Calculated properties

Crystal, Space group, Functional, Remark, Result
Na5MnO4, Pmn21, r2SCAN+U and HSE06, signs depend on the cell's orientation, piezoelectric coefficient e15 0.26 C/m²; piezoelectric coefficient e24 0.32 C/m²; piezoelectric coefficient e31 0.34 C/m²; piezoelectric coefficient e32 0.20 C/m²; piezoelectric coefficient e33 0.06 C/m²
ZnS, P63mc, r²SCAN, signs depend on the cell's orientation, piezoelectric coefficient e15 -0.08 C/m²; piezoelectric coefficient e31 -0.08 C/m²; piezoelectric coefficient e33 0.16 C/m²
Ti(SO4)2, R3, r²SCAN, signs depend on the cell's orientation, piezoelectric coefficient e11 0.19 C/m²; piezoelectric coefficient e14 -0.26 C/m²; piezoelectric coefficient e15 0.04 C/m²; piezoelectric coefficient e22 -0.12 C/m²; piezoelectric coefficient e31 -0.06 C/m²; piezoelectric coefficient e33 0.16 C/m²
Sr4CoMn2O9, P1, r2SCAN+U and HSE06, signs depend on the cell's orientation, piezoelectric coefficient e31 0.02 C/m²; piezoelectric coefficient e32 0.05 C/m²; piezoelectric coefficient e33 -0.03 C/m²; piezoelectric coefficient e34 -0.12 C/m²; piezoelectric coefficient e35 -0.02 C/m²; piezoelectric coefficient e36 0.00 C/m²
SrCoRhO6, P1, r2SCAN+U and HSE06, signs depend on the cell's orientation, piezoelectric coefficient e31 0.21 C/m²; piezoelectric coefficient e32 -0.17 C/m²; piezoelectric coefficient e33 0.07 C/m²; piezoelectric coefficient e34 0.02 C/m²; piezoelectric coefficient e35 0.00 C/m²; piezoelectric coefficient e36 -0.08 C/m²
MgV5O12, P1, r2SCAN+U and HSE06, signs depend on the cell's orientation, piezoelectric coefficient e11 -0.07 C/m²; piezoelectric coefficient e12 -0.18 C/m²; piezoelectric coefficient e13 -0.07 C/m²; piezoelectric coefficient e14 -0.05 C/m²; piezoelectric coefficient e15 0.17 C/m²; piezoelectric coefficient e16 -0.10 C/m²
BiRhS, P213, r²SCAN, signs depend on the cell's orientation, piezoelectric coefficient e14 -0.17 C/m²
Ca3Lu4O9, R3, r²SCAN, signs depend on the cell's orientation, piezoelectric coefficient e11 -0.22 C/m²; piezoelectric coefficient e14 0.02 C/m²; piezoelectric coefficient e15 0.35 C/m²; piezoelectric coefficient e22 0.03 C/m²; piezoelectric coefficient e31 0.26 C/m²; piezoelectric coefficient e33 -0.30 C/m²
ordered Mg0.5Hg0.5Se, R3m, r2SCAN+rVV10 and r2SCAN, signs depend on the cell's orientation, piezoelectric coefficient e15 0.12 C/m²; piezoelectric coefficient e22 0.30 C/m²; piezoelectric coefficient e31 0.17 C/m²; piezoelectric coefficient e33 -0.37 C/m²
MgAl2SiN4, I-42m, r²SCAN, signs depend on the cell's orientation, piezoelectric coefficient e14 -0.51 C/m²; piezoelectric coefficient e36 -0.83 C/m²
CaBi2RuO6, C2, r2SCAN and HSE06, signs depend on the cell's orientation, piezoelectric coefficient e14 -2.62 C/m²; piezoelectric coefficient e16 -2.56 C/m²; piezoelectric coefficient e21 2.74 C/m²; piezoelectric coefficient e22 7.89 C/m²; piezoelectric coefficient e23 3.40 C/m²; piezoelectric coefficient e25 -1.25 C/m²
Tb3CuSiS7, P63, r²SCAN, signs depend on the cell's orientation, piezoelectric coefficient e14 -0.08 C/m²; piezoelectric coefficient e15 -0.28 C/m²; piezoelectric coefficient e31 -0.43 C/m²; piezoelectric coefficient e33 1.35 C/m²
tetragonal Mg2TiO4, -, r²SCAN, signs depend on the cell's orientation, piezoelectric coefficient e14 -0.06 C/m²
Y2GeMoO8, I-4, r²SCAN, signs depend on the cell's orientation, piezoelectric coefficient e14 -1.25 C/m²; piezoelectric coefficient e15 -0.49 C/m²; piezoelectric coefficient e31 -0.26 C/m²; piezoelectric coefficient e36 -1.27 C/m²
In3AsSe3, Cm, r2SCAN+rVV10 and r2SCAN, signs depend on the cell's orientation, piezoelectric coefficient e31 0.14 C/m²; piezoelectric coefficient e32 -0.01 C/m²; piezoelectric coefficient e33 0.11 C/m²; piezoelectric coefficient e35 -0.08 C/m²
MnGeN2, Pna21, r2SCAN and HSE06, signs depend on the cell's orientation, piezoelectric coefficient e15 -0.30 C/m²; piezoelectric coefficient e24 -0.16 C/m²; piezoelectric coefficient e31 -0.34 C/m²; piezoelectric coefficient e32 -0.48 C/m²; piezoelectric coefficient e33 0.60 C/m²